When HfZrCuSi4 (#63) is calculated with MACE-MPA-0 (machine-learned potential), the E_form is -0.57 eV atom⁻¹.
We ran HSE06 on a (110) slab of Mg4AgIn5 (approximately 9 Å thick) (remark: doubtful) and found that its density of electronic states g(E) within roughly 0.2 eV on either side of the Fermi level is 0.434 states/eV per atom.
When the (11-20) surface of Mg6Pd2Cu (P-3m1) (4.6 Å film) is calculated with HSE06 (remark: doubtful: it includes the strain energy of another functional's geometry), the surface formation energy is 0.80 J/m².
We ran AM05 on Ti4Ta3NbC8 (#12) and found that its density of electronic states g(E) within roughly 0.4 eV on either side of the Fermi level is 0.306 states/eV per atom.